Simulation summary

- zinc-blende AlAs, pair made of oxygen replacing arsenic and oxygen replacing arsenic, charge +2, atom: Al with 2 O at 1.89 Å and 2 As at 2.58 Å, 1.9 Å from the defect: r2SCAN ground-state q_Bader(Al) 2.20 e, Al Bader charge variation ΔQ with respect to the perfect lattice 0.21 e